Simulation summary

## Cr$_5$NbTa$_2$N$_4$ [P4mm], neutral missing Cr atom ($\mathrm{v_{Cr}}$) (site 3 of 5), 48-atom cell
DFT-PBEsol results
remark: doubtful
mean outward shift of the defect site's first shell of neighbours: -0.015 Å
largest shift of a host atom: 0.096 Å

## Zn$_7$CdSeTe$_7$ [Pm], neutral Zn on the Te site ($\mathrm{Zn_{Te}}$) (site 6 of 7), 32-atom cell
DFT-r2SCAN results
mean outward shift of the defect site's first shell of neighbours: -0.134 Å
largest shift of a host atom: 0.643 Å

## SnSc$_6$Se$_5$ [C2/m], neutral missing Se atom ($\mathrm{v_{Se}}$) (site 3 of 3), 36-atom cell
DFT-r2SCAN results
mean outward shift of the defect site's first shell of neighbours: 0.039 Å
largest shift of a host atom: 0.070 Å

## AgScSe$_2$ [P$\bar{4}$2$_1$m], neutral missing Ag atom ($\mathrm{v_{Ag}}$), 32-atom cell
DFT-r2SCAN results
mean outward shift of the defect site's first shell of neighbours: -0.154 Å
largest shift of a host atom: 0.411 Å

## Zn$_4$CdMgTe$_6$ [P3m1], neutral missing Cd atom ($\mathrm{v_{Cd}}$), 48-atom cell
DFT-r2SCAN results
mean outward shift of the defect site's first shell of neighbours: -0.276 Å
largest shift of a host atom: 0.290 Å

## Al$_2$IrRu$_3$Ti$_2$ [P4/mmm], neutral missing Ti atom ($\mathrm{v_{Ti}}$), 32-atom cell
DFT-r2SCAN results
mean outward shift of the defect site's first shell of neighbours: -0.021 Å
largest shift of a host atom: 0.091 Å

## Hf$_3$C$_2$Sb [P6$_3$/mmc], neutral missing Hf atom ($\mathrm{v_{Hf}}$) (3-fold site), 48-atom cell
DFT-r2SCAN results
mean outward shift of the defect site's first shell of neighbours: 0.106 Å
largest shift of a host atom: 0.106 Å

## MnCr$_5$Si$_2$ [P$\bar{4}$m2], neutral missing Si atom ($\mathrm{v_{Si}}$), 32-atom cell
DFT-r2SCAN results
mean outward shift of the defect site's first shell of neighbours: -0.054 Å
largest shift of a host atom: 0.068 Å

## CdZn5S6 [Cm], neutral Zn vacancy (site 4 of 5), 24-atom cell
DFT-r2SCAN results
mean outward shift of the defect site's first shell of neighbours: 0.065 Å
largest shift of a host atom: 0.126 Å

## HCrO$_2$ [Cc], neutral missing Cr atom ($\mathrm{v_{Cr}}$), 32-atom cell
DFT-r2SCAN results
mean outward shift of the defect site's first shell of neighbours: 0.063 Å
largest shift of a host atom: 1.345 Å

## In$_5$AgCa$_2$ [I4/mmm], neutral missing In atom ($\mathrm{v_{In}}$) (next to 4 Ca and 8 In), 32-atom cell
DFT-r2SCAN results
mean outward shift of the defect site's first shell of neighbours: -0.017 Å
largest shift of a host atom: 0.127 Å

## Zn$_2$Hg$_3$MgS$_6$ [Cm], neutral Hg on the Zn site ($\mathrm{Hg_{Zn}}$) (site 2 of 2), 36-atom cell
DFT-HSE06 results
mean outward shift of the defect site's first shell of neighbours: 0.165 Å
largest shift of a host atom: 0.170 Å

## Sc$_5$O$_2$ [P$\bar{1}$], neutral missing O atom ($\mathrm{v_{O}}$), 28-atom cell
DFT-r2SCAN results
mean outward shift of the defect site's first shell of neighbours: 0.079 Å
largest shift of a host atom: 0.099 Å

## V2Al3 [C2/m], neutral V-on-Al antisite (14-fold site), 30-atom cell
DFT-r2SCAN results
mean outward shift of the defect site's first shell of neighbours: -0.023 Å
largest shift of a host atom: 0.106 Å

## Ga$_2$Pt$_2$ScCa [P$\bar{3}$m1], neutral Sc on the Pt site ($\mathrm{Sc_{Pt}}$), 36-atom cell
DFT-r2SCAN results
mean outward shift of the defect site's first shell of neighbours: 0.118 Å
largest shift of a host atom: 0.451 Å

## D019 titanium trialuminide, neutral missing Ti atom ($\mathrm{v_{Ti}}$), 48-atom cell
DFT-r2SCAN results
mean outward shift of the defect site's first shell of neighbours: -0.046 Å
largest shift of a host atom: 0.053 Å

## Ni$_3$Rh$_3$Ta$_2$ [Pmmm], neutral missing Ta atom ($\mathrm{v_{Ta}}$), 32-atom cell
DFT-PBEsol results
mean outward shift of the defect site's first shell of neighbours: -0.023 Å
largest shift of a host atom: 0.062 Å

## Pt$_5$Co [Amm2], neutral missing Pt atom ($\mathrm{v_{Pt}}$) (site 1 of 5), 36-atom cell
DFT-r2SCAN results
mean outward shift of the defect site's first shell of neighbours: -0.062 Å
largest shift of a host atom: 0.118 Å

## CaP$_4$ [P2$_1$/c], neutral missing P atom ($\mathrm{v_{P}}$) (4-fold site), 30-atom cell
DFT-HSE06 results
mean outward shift of the defect site's first shell of neighbours: -0.122 Å
largest shift of a host atom: 0.460 Å

## CdSnGeO5 [C2/c], neutral O vacancy (site 1 of 3), 32-atom cell
DFT-r2SCAN results
mean outward shift of the defect site's first shell of neighbours: -0.137 Å
largest shift of a host atom: 0.163 Å

## Hf3PtSe8 [C2/m], neutral Se vacancy (site 3 of 4), 36-atom cell
r²SCAN+D3(BJ) results
mean outward shift of the defect site's first shell of neighbours: 0.431 Å
largest shift of a host atom: 0.521 Å

## Nb$_7$SrO$_9$ [P4/mmm], neutral missing Nb atom ($\mathrm{v_{Nb}}$) (site 1 of 3), 34-atom cell
DFT-r2SCAN results
mean outward shift of the defect site's first shell of neighbours: 0.036 Å
largest shift of a host atom: 0.086 Å

## AgKCl$_3$ [C2/c], neutral missing Cl atom ($\mathrm{v_{Cl}}$) (2-fold site), 30-atom cell
DFT-r2SCAN results
mean outward shift of the defect site's first shell of neighbours: -0.046 Å
largest shift of a host atom: 0.357 Å

## InCaGe [P6$_3$/mmc], neutral missing In atom ($\mathrm{v_{In}}$), 36-atom cell
DFT-r2SCAN results
mean outward shift of the defect site's first shell of neighbours: -0.173 Å
largest shift of a host atom: 0.433 Å

## YBa$_3$Sb$_2$O$_9$ [P$\bar{3}$m1], neutral missing O atom ($\mathrm{v_{O}}$) (next to 2 Sb), 30-atom cell
DFT-r2SCAN results
mean outward shift of the defect site's first shell of neighbours: -0.114 Å
largest shift of a host atom: 0.158 Å

## silver iodide [P6$_3$mc], neutral missing I atom ($\mathrm{v_{I}}$) (site 1 of 2), 32-atom cell
r²SCAN+D3(BJ) results
mean outward shift of the defect site's first shell of neighbours: -0.181 Å
largest shift of a host atom: 0.254 Å

## Ni$_4$Sc$_3$P$_4$ [C2/m], neutral Ni on the Sc site ($\mathrm{Ni_{Sc}}$) (6-fold site), 33-atom cell
DFT-r2SCAN results
mean outward shift of the defect site's first shell of neighbours: -0.029 Å
largest shift of a host atom: 0.073 Å

## ferroelectric lithium niobate [R3c], neutral missing Nb atom ($\mathrm{v_{Nb}}$), 40-atom cell
DFT-r2SCAN results
mean outward shift of the defect site's first shell of neighbours: 0.268 Å
largest shift of a host atom: 0.542 Å

## Mg3Cd5Te8 [Pm], neutral Mg vacancy (site 2 of 3), 32-atom cell
DFT-r2SCAN results
remark: doubtful: a missing or small moment may come from starting with too little spin, or none
mean outward shift of the defect site's first shell of neighbours: -0.150 Å
largest shift of a host atom: 0.288 Å

## Sn$_4$Cu$_3$CaO$_{12}$ [Im$\bar{3}$], neutral missing Cu atom ($\mathrm{v_{Cu}}$), 40-atom cell
DFT-r2SCAN results
mean outward shift of the defect site's first shell of neighbours: 0.213 Å
largest shift of a host atom: 0.270 Å

## Cd$_2$PbTe$_3$ [Pmn2$_1$], neutral Cd on the Te site ($\mathrm{Cd_{Te}}$) (next to 1 Cd and 3 Pb), 24-atom cell
DFT-PBEsol results
mean outward shift of the defect site's first shell of neighbours: 0.276 Å
largest shift of a host atom: 0.664 Å

## Lu4Zr3O12 [P-1], neutral O vacancy (site 6 of 6), 38-atom cell
DFT-HSE06 results
mean outward shift of the defect site's first shell of neighbours: 0.012 Å
largest shift of a host atom: 0.062 Å